DFT results

formula, symmetry, theory, remark, result
LiNa2Se3, "Cm, no. 8", GGA-PBEsol, without LO-TO splitting, highest zone-center phonon frequency 341 cm-1
SnAlNi, "F-43m, no. 216", GGA-PBEsol, -, calculated band gap 0.00 eV